Simulation summary

At the DD-RSH-CAM level, a substitutional Al impurity at the Zn site in cubic ordered ZnSe0.25S0.75 (space group P-43m, no. 215) (atomically ordered alloy) (remark: this method missed its lab check) shows a highest stable charge of 1 e and a lowest stable charge of 0.00 e.